First-principles data

When an interstitial As atom (As_{i}) in ordered Ga0.5Al0.5Sb in P-4m2 (alloy with an ordered atomic arrangement) is calculated with G0W0@r²SCAN + r²SCAN+rVV10 relaxation energies (remark: a lower state may be missing; spin-orbit coupling matters here, and is left out; a charge may not be stable; not converged with the cell's size; not checked against measurements), the (+1/0) charge transition level above the VBM is 0.55 eV and the (0/-1) charge transition level above the VBM is 0.56 eV. When Ru(CO)3 on the mixed aluminum/ruthenium-terminated RuAl (110) surface is calculated with r²SCAN+rVV10//rev-vdW-DF2 (remark: the same calculation in rev-vdW-DF2 missed its lab check; the slab's lower magnetic state isn't used), the formation energy relative to Ru(s), CH4(g), H2O(g) and H2(g) is 3.64 eV.